Simulation summary

compound, symmetry, system, functional, remark, substitution energy [eV]
ordered Sn0.2Si0.8C, "P3m1, no. 156", "In at the Sn position (In_Sn), sublattice concentration 1/4", SevenNet-l3i5 (machine-learned potential), -, 0.4
LiFeP, "P4/nmm, no. 129", "Co at the Fe position (Co_Fe), sublattice concentration 1/8", r2SCAN+rVV10, doubtful: it includes the strain energy of another functional's geometry, -0.7
beta-brass (CuZn), Pm-3m, "Al substituting for Zn, 1 in 16", DFT-PBE, -, -0.3
Pt2Ni3, "C2/m, no. 12", "Fe at the Ni position (Fe_Ni) (site 1 of 2), sublattice concentration 1/18", DFT-PBE, -, -0.4
NaCu2, "Fd-3m, no. 227", "La at the Na position (La_Na), sublattice concentration 1/8", DFT (LDA), doubtful: it includes the strain energy of another functional's geometry, -0.8
RuCu2Al6, "P-3m1, no. 164", "Pd at the Ru position (Pd_Ru), sublattice concentration 1/4", DFT-PBE, -, -1.1
HfZr5N6, "P2/m, no. 10", "C at the N position (C_N) (site 2 of 4), sublattice concentration 1/12", DFT (r2SCAN), -, 1.4
NaAu2, "Fd-3m, no. 227", "Hf at the Na position (Hf_Na), sublattice concentration 1/8", PET-OMAD-S (machine-learned potential), -, 1.3
Li2ZnSnSe4, "I-4, no. 82", "Cd at the Zn position (Cd_Zn), sublattice concentration 1/4", DFT (LDA), doubtful: it includes the strain energy of another functional's geometry, 0.1
Ac3In, P63/mmc, "Ba substituting for Ac, 1 in 18", DFT-PBEsol, -, 0.1
CuCr2Se4, "I41/amd, no. 141", "Ti at the Cr position (Ti_Cr), sublattice concentration 1/8", PET-OMat-S (machine-learned potential), -, -1.7
Al2Ga3As5, Cm, "Ge substituting for Al (site 2 of 2), 1 in 6", DFT-PBEsol, doubtful: it includes the strain energy of another functional's geometry, 1.5
SnSi2CGe2, "P1, no. 1", "Bi at the Sn position (Bi_Sn) (next to 2 C and 2 Ge), sublattice concentration 1/6", RPBE, doubtful: it includes the strain energy of another functional's geometry, 0.0
NbWSe4, "P-3m1, no. 164", "As at the Se position (As_Se) (site 4 of 4), sublattice concentration 1/24", PBE+rVV10L, doubtful: it includes the strain energy of another functional's geometry, 1.6
Sb3V3N8, "R3, no. 146", "C at the N position (C_N) (next to 3 V), sublattice concentration 1/16", PET-OMat-S (machine-learned potential), -, 2.7
ordered In0.2Ga0.6Al0.2Sb, "Cm, no. 8", "Te at the Sb position (Te_Sb) (next to 1 Ga and 3 In), sublattice concentration 1/15", SevenNet-l3i5 (machine-learned potential), -, -0.5
ordered Hf0.5Ti0.5O2, "C2/m, no. 12", "Ta at the Hf position (Ta_Hf), sublattice concentration 1/6", PET-OMat-S (machine-learned potential), -, 1.8
Al2NP, "R3m, no. 160", "Ge at the P position (Ge_P), sublattice concentration 1/7", PET-OMat-S (machine-learned potential), doubtful: it includes the strain energy of another functional's geometry, 1.9
1T-hafnium(IV) sulfide, "P-3m1, no. 164", "Br at the S position (Br_S), (0001)-oriented, in-plane biaxial strain of -3%, 1 of 18 sites doped", DFT-PBE, doubtful: it includes the strain energy of another functional's geometry, 0.2
GeSi4C, "P3m1, no. 156", "As at the Ge position (As_Ge), sublattice concentration 1/4", PET-OMAD-S (machine-learned potential), -, 0.3
CuAu-ordered Al0.5Ga0.5N, -, "Si at the N position (Si_N), sublattice concentration 1/16", DFT (LDA), -, 7.3
YAuO2, "P63/mmc, no. 194", "H at the O position (H_O), (0001)-oriented, in-plane biaxial strain of -1.5%, 1 of 16 sites doped", SevenNet-l3i5 (machine-learned potential), -, 3.8
ordered Sn0.5Ge0.5Si2N4, "Pm, no. 6", "S at the N position (S_N) (site 3 of 8), sublattice concentration 1/16", DFT-PBE, doubtful, 3.5
ZnSnBr6, -, "Al at the Sn position (Al_Sn) in a sheet, sublattice concentration 1/4", DFT-PBE, -, -0.2